Crystal & System & Method & Remark & Result \\
\hline
Mo(cyclo[CCHCHCHCHCH]) adsorbed on Mo(110) & - & rev-vdW-DF2 & - & Bader net charge Q$_{ads}$ -1.05 e; adsorption-induced work function shift Δφ for a surface area of 1.12 nm² per adsorbate -0.69 eV; harmonic ν$_{max}$ of the adsorbate 3064 cm^-1 \\
aniline adsorbed on α-cristobalite SiO2(101) with 2.4 OSiMe3 and 2.4 OH per nm² & coverage 0.61 × 10¹⁴ cm⁻², molecular state & r2SCAN+rVV10 & distant slab atoms move, so it may depend on the cell's size; one of several forms of this termination & sum of the net atomic Bader charges over the adsorbate 0.04 e; vacuum energy level shift on adsorption -0.03 eV \\
trimethyl(pyrrolidino)silane adsorbed on Ru(0001), with a quarter layer of O in hcp hollows (2×2) & coverage 0.99 × 10¹⁴ cm⁻², molecular state & r2SCAN+rVV10 & - & sum of the net atomic Bader charges over the adsorbate 0.18 e; work function change upon adsorption -1.21 eV \\